When Y2CoSi2 [C2/m] is calculated with r2SCAN meta-GGA, the theoretical density is 5.15 g/cc, the ΔE vs. competing phases is 18 meV per atom, the E_coh per atom is 5.23 eV per atom and the total DOS at the Fermi energy is 0.52 per eV per atom. When orthorhombic Ni3La4Ge [Pmm2] is calculated with r2SCAN meta-GGA, the formation energy is -0.43 eV per atom. When Sm2NiRh [P21/m] is calculated with r2SCAN meta-GGA, the incompressibility is 83 GPa. When hexagonal Ga3Zr2C4 [P6_3/mmc] is calculated with r2SCAN meta-GGA, the formation energy is -0.20 eV per atom. We ran HSE06 hybrid DFT on Ag2BeSnS4 [I-42m] and found that its calculated electronic band gap is 1.51 eV. When the monoclinic Nb3Ho2Si4 (100) surface [P2_1/c] is calculated with r2SCAN meta-GGA, the surface energy γ is 1.74 J/m2. We ran r2SCAN meta-GGA on the tetragonal Ga2RhNiLa (112) surface [P4/nmm] (nonmagnetic calculation) and found that its work function φ is 3.73 eV. When Zn3BeS4 [R3m] is calculated with G0W0@r2SCAN (with r2SCAN's spin-orbit coupling added), the calculated min. direct gap (G0W0, incl. SOC) is 4.22 eV and the calculated minimum direct gap minus fundamental gap from G0W0 with spin-orbit coupling is 0.00 eV.